According to HSE06, MgSn2Se3 in C2/m (Imm2 order) has an E − E(Immm ordering) of 0.002 meV atom⁻¹.
According to HSE06, Mg5RhCu in P4/mmm, no. 123 (on the lattice of Mg5RhAg) has an elastic modulus C33 of 65.27 GPa, an elastic modulus C44 of 27.11 GPa, a Hill-averaged Poisson ratio of 0.291, a longitudinal acoustic velocity (polycrystalline average) of 4.844 km s⁻¹, a transverse acoustic velocity v_T in polycrystalline form of 2.628 km s⁻¹ and a Θ_D (elastic) of 322.5 K.